[DD-PBE0 on HSE06 geometries] m-ZrO2, chlorine-hydrogen pair (Cl(O)–H(i)), charge -1, spin 1/2, on the O site with 3 Zr at a mean 2.09 Å, about C1 symmetry, nucleus: Zr with 6 O at 2.04 to 2.38 Å, 1 H at 2.11 Å and 1 Cl at 2.73 Å, 3.56 Å from the atom with the most spin (remark: hardly checked against measurements for such a metal; much of the isotropic part may be the PAW potential's error; the isotropic part is numerically unsure by about 3 MHz; the orbital term is left out, and may be large; the isotropic part lacks core polarization): a_iso(⁹¹Zr) = 4.82 MHz